Calculated properties

HSE12 predicts that RbTlZn2Sb2 [P-3m1] has a calculated bandgap of 0.85 eV. PBEsol+D3(BJ) predicts that cubic KCdF3 [Pm-3m] has a calculated bandgap of 2.89 eV. HSE06 predicts that Ti5Cu6Al [Immm] (+0.8% (010) biaxial strain) has a calculated bandgap of 0.00 eV. r²SCAN+D3(BJ) predicts that Hf3Te2 [I4/mmm] (+2.4% biaxial strain in the (001) plane, other dimensions held) has a calculated bandgap of 0.00 eV.